First-principles data

[r²SCAN] amorphous In-Ga-Zn oxide (In:Ga:Zn = 3:1:1), O atom (bonded to 2 In and 2 Zn; 2.97 Å from the defect) at an O vacancy holding one H (charge +1; as H on metal; the missing O was bonded to 3 In and 1 Zn; nearest metals In at 2.1 Å, In at 2.2 Å, Zn at 2.6 Å, In at 2.7 Å and Zn at 2.9 Å) (remark: not checked against measurements; a learned potential made the glass; without the cell's charged background, about 0.2 eV higher per unit of positive charge; with the core hole its sign may differ): initial-state O 1s binding-energy shift (relative to its element's mean in the defect-free film) = 0.05 eV, initial-state O 1s binding-energy shift (relative to the same atom without the defect) = 0.14 eV
[PBE0-D3(BJ)//ωB97X-D3(BJ)] gas-phase dissociative ionization e⁻ + CoCp(CO)(py) → CoCp(CO) + pyridine⁺ + 2 e⁻, py: pyridine (remark: not checked against measurements; a ground state's spin is unsure): thermochemical threshold energy at 0 K = 9.57 eV
[r2SCAN+rVV10] 2H-molybdenum diselenide, Ag interstitial (Ag(i)): Bader charge of the Ag atom (defect charge +1) = 0.45 e, Bader charge of the Ag atom (defect charge 0) = 0.37 e
[HSE] indium phosphide, Pt dopant on an In site (Pt(In)), charge +1, spin 1, about Cs symmetry, nucleus: P with 1 Pt at 2.32 Å and 3 In at 2.61 to 2.64 Å, 2.32 Å from the atom with the most spin (remark: the ground state is unsure; rough, as it's sensitive to the k-mesh; the isotropic part lacks core polarization): isotropic ³¹P hyperfine coupling a = 14.0 MHz, axial ³¹P hyperfine coupling b (A∥ = a + 2b) = -9.99 MHz
[HSE06 ΔSCF] Si4O5N2-covered Si(001), O atom (bonded to 2 Si at 1.66 Å with an angle of 175°; 1.5 Å from the defect's centre; 2.6 Å into the amorphous Si4O5N2 from the interface) at an O vacancy with added F (charge -1; 2.1 Å into the amorphous Si4O5N2 from the interface) in a stack (remark: atoms' shifts narrowly missed their lab check; one small model of the interface): core-level O 1s binding-energy shift (relative to the same atom without the defect) = -0.44 eV
[HSE] beta-gallium oxide (C2/m), complex formed by a Ge dopant on a Ga site and a Mg dopant on a Ga site (Ge(Ga)–Mg(Ga)), charge +1, spin 1/2, on the Ga site with 4 O at a mean 1.84 Å and the Ga site with 6 O at a mean 2.00 Å, about C1 symmetry, nucleus: Ga with 4 O at 1.82 to 1.90 Å, 1.9 Å from the atom with the most spin, the higher in isotropic coupling's size of 2 such (remark: the isotropic part lacks core polarization): principal ⁶⁹Ga hyperfine value (smallest in size) = -55.4 MHz, principal ⁶⁹Ga hyperfine value (middle in size) = -56.7 MHz, principal ⁶⁹Ga hyperfine value (largest in size) = -58.4 MHz
[HSE06 + one-dimensional multiphonon theory] zinc-blende GaSb (F-43m), O on Sb's site, net spin 1 μB at charge 0 and 0 μB at charge -1, in a metastable form at charge -1 (remark: one charge is never the lowest (negative U); from an extrapolated curve; such values missed their lab check badly, and real capture can be far faster): direct multiphonon capture cross-section at 300 K (hole capture at charge -1) = 1.3e-14 cm², direct multiphonon capture cross-section at 150 K (hole capture at charge -1) = 1.5e-14 cm², direct multiphonon capture cross-section at 450 K (hole capture at charge -1) = 1e-14 cm², direct multiphonon capture coefficient at 300 K (hole capture at charge -1) = 2.3e-07 cm³/s, activation energy of the capture cross-section near 300 K (hole capture at charge -1) = -0.01 eV
[r²SCAN] O-site F dopant in amorphous InGaZnO (In/Ga/Zn = 1/3/2), O site originally coordinated by three Ga atoms at 1.87, 1.87 and 1.88 Å (remark: a learned potential made the glass; not checked against measurements; one site in one model): Fermi level, counted upwards from the conduction band minimum, at which the ion takes two electrons and parts into a neutral O vacancy and a distant ion (charge +1) = 0.62 eV
[rev-vdW-DF2] Zn substituting for one Si atom at a depth of 3.3 Å in Ni/Si-terminated NiSi(010), axis convention b < a < c (remark: this method missed its lab check on pure metals): substitution energy (Zn taken from solid Zn, Si returned to solid Si) = 0.64 eV, segregation energy (from the like site 5.0 Å deep, negative if this site is favored) = -0.06 eV
[RPBE ΔSCF on r2SCAN+rVV10 geometries] pristine C54 TiSi2(001), surface Ti atom (bonded to 8 Si, and to F of the adsorbate; level with the adsorbate-free surface's top heavy atom) beside intact adsorbed CF3, θ = 0.64 nm⁻² (remark: its lab check passed, but had no case like this; the thin slab distorts; the surface is metastable, as it has a lower form): core-level Ti 2p3/2 binding-energy shift (relative to the substrate's own line) = 0.55 eV
[harmonic transition-state theory on rev-vdW-DF2] CH3CCHCCH* dissociation to CH3CCHC* + CH* on Ni2Al3(10-11)-Al (remark: this method missed its lab check on barriers): log10 of the forward rate constant in s⁻¹ (200 °C) = -1.4, log10 of the forward rate constant in s⁻¹ (300 °C) = 1.2, log10 of the forward rate constant in s⁻¹ (400 °C) = 3.1, log10 of the backward rate constant in s⁻¹ (300 °C, per site at unit coverages) = -7.5
[r2SCAN+rVV10] germanium (100)-(2×1) surface with one OH group and one hydrogen atom per dimer and the groups lined up on one side of the row, band of the bend of GeH bonded to three Ge (6 modes per cell) at the reacting site after the step O-H* + HfCl4 → O-HfCl3* + HCl, slab model with a cell area of 1.3 nm² (remark: not checked against measurements; the product may have lower forms): infrared intensity (per cell, field normal to the surface) = 2.0 km/mol
[r²SCAN] Ru2Al3 (I4/mmm), Au on Al's site, the lowest of the inequivalent sites: Bader charge of Au = -1.65 e, magnetic moment of Au = 0 μB, relaxation volume = 4.2 Å³, shortest Au-Al distance = 2.56 Å, shortest Au-Ru distance = 2.72 Å
[r²SCAN] amorphous InGaZnO_x (In/Ga/Zn molar ratio 2/1/3), In atom (with a share of the trapped electrons; neighbours O at 2.16, 2.19, 2.25 and 2.35 Å; nearest metal Zn at 2.81 Å; 1.76 Å from the defect) at an O vacancy (charge 0; the missing O was bonded to 2 In and 2 Zn; nearest metals Zn at 1.4 Å, In at 1.8 Å, Zn at 1.9 Å, In at 2.5 Å and In at 3.5 Å) (remark: such values missed their lab check, which had only other elements; a learned potential made the glass): quadrupole coupling C_Q of ¹¹⁵In = -130 MHz, field-gradient asymmetry η = 0.47
[r2SCAN+rVV10 with HSE06 band edges] α-bismuth telluride, Mo dopant on a Bi site (Mo(Bi)) (remark: a further charge may be stable; this method missed its lab check): only stable charge = 0.00 e
[r²SCAN] wurtzite GaN (P63mc), interstitial F next to interstitial F, charge -2, Cs symmetry, local vibrational mode: the highest of 3 found about its light atoms, shared by the defect's F and F, in a phonon gap (remark: its lab check passed, but had no case like this): harmonic wavenumber = 481 cm-1, harmonic wavenumber (72-site cell, one k-point) = 469 cm-1
[B2GP-PLYP-D3(BJ)//ωB97X-D3(BJ)] gas-phase dissociation Zr(NMe2)3(OSiH3) → Zr(NMe2)3 + SiH3O (remark: not checked against measurements): bond dissociation energy at 0 K = 6.01 eV
[optB88-vdW on rev-vdW-DF2 geometries] α-Al2O3(1-102) (hydroxylated, terminal OH 4.1/nm², bridging OH 4.1/nm²), ordered monolayer of the aminosilane C10H17NSi (O-H* + R-SiMe2(NMe2) → O-SiMe2R* + HNMe2, R = phenyl), packing density 2.05 molecules/nm², 1 per supercell (remark: not checked against measurements): reaction energy per molecule (from the uncoated surface and the gas, negative if favourable) = -1.49 eV
[HSE] interstitial H atom close to the interface between SiO2 and 4H-SiC(1-100), z = 5.6 Å into a-SiO2 (z = 0 at interface 2), nearest bonded atoms 1 O at q = +1 and 1 O at q = -1 (remark: one site in one model; includes a wider rearrangement of the stack; its rebonding leaves an atom further out short of a bond; involves a charge that breaks a bond of the interface's own; the H stays a proton, with its electrons on the stack's own atoms; not converged with the cell's size; its depth differs with its charge; this method missed its lab check): transition level above valence band of 4H-SiC (+1/-1) = 1.22 eV, transition level below conduction band of 4H-SiC (+1/-1) = 1.91 eV, transition level above valence band of amorphous SiO2 (+1/-1) = 3.57 eV, transition level below conduction band of amorphous SiO2 (+1/-1) = 3.90 eV
[HSE] interstitial O near the interface of amorphous Al2O3 on amorphous InGaZn4O7, 0.1 Å into the amorphous Al2O3 from interface 1, bonded to 2 O at charge +2, bonded to 2 Al + 3 Zn at charge -2 (remark: one site in one model; a metastable level; the defect moves or rebonds away from this site; not converged with the cell's size; its depth differs with its charge; this method missed its lab check): transition level above valence band of amorphous InGaZn4O7 (+2/-1) = 1.21 eV
[LAK on r2SCAN geometries] amorphous InGaZnO_x (In/Ga/Zn molar ratio 3/2/1), O atom (bonded to 2 In, 1 Ga and 1 Zn; to 3 In, 1 Ga and 1 Zn without the defect; 3.92 Å from the defect) at interstitial H (charge -1; as a hydroxyl; nearest metals Ga at 2.3 Å, Ga at 2.5 Å, In at 2.6 Å, In at 3.1 Å and In at 3.2 Å) (remark: such values missed their lab check; a learned potential made the glass; metals trap two of the electrons, and in HSE06 such forms are almost never as stable as charge +1; includes a lasting rearrangement of the glass): quadrupole coupling C_Q of ¹⁷O = 2.46 MHz
[r²SCAN] ordered Mg0.5Zn0.5O (Pmc2_1), Br dopant on an O site (Br(O)), ordered alloy, substitution at a 2a site surrounded by 2 magnesium and 2 zinc atoms, on average 1.98 Å away: Bader charge of the Br atom (defect charge +1) = -0.70 e
[transition-state theory on ωB97M-V//r2SCAN+rVV10] hydroxylated anatase-phase TiO2 (001), terminal OH site density 4.7 per nm², reaction O-H* + TiCp(OMe)3 → O-Ti(C5H5)(OMe)2* + MeOH (first ligand exchange), 1.28 nm² simulation cell (remark: r2SCAN+rVV10 missed its lab check on barriers; a higher saddle may lie on the way; a lower path may exist; the products lie above the transition state): log10 of the rate constant of crossing the barrier in s⁻¹ (from the adsorbed state, 100 °C) = 3.6, log10 of the rate constant of crossing the barrier in s⁻¹ (from the adsorbed state, 200 °C) = 5.6, log10 of the rate constant of crossing the barrier in s⁻¹ (from the adsorbed state, 300 °C) = 6.9, log10 of the rate constant of crossing the barrier in s⁻¹ (from the adsorbed state, 400 °C) = 7.9
[r²SCAN] copper (Fm-3m), periodically ordered alloy containing 1 Mn_Cu per 16 Cu lattice sites, neutral Im-3m Cu15Mn cell (remark: good to about 1 Å³): volume change per Mn atom (from the pure host) = 3.7 Å³